Computed values

compound	space group	functional	ΔE_mix vs. R3m BeZnTe2 and R3m BeZnSe2 [meV per atom]
triclinic BeZnTeSe	P1, no. 1	HSE	40.42